Simulation summary

KBiS2 (P-3m1), (10-10) surface, 10.5 Å film / PBEsol+D3(BJ) / ionization energy 4.83 eV
NbHfN₂ (P-6m2), neutral Nb(Hf) center (site 1 of 2), 48-atom cell, from the pure elements / HSE (remark: doubtful: it includes the strain energy of another functional's geometry) / formation enthalpy 0.81 eV
PdTa (P4/nmm), Mo(Ta) center, 1 in 16 / MS1 (remark: doubtful: it includes the strain energy of another functional's geometry) / ΔE_sub 1.07 eV
rhombohedral yttrium oxychloride / HSE06+D3(BJ) / calculated maximum bandgap in the neighbourhood of the Fermi energy 5.793 eV / calculated HOMO-LUMO gap 5.793 eV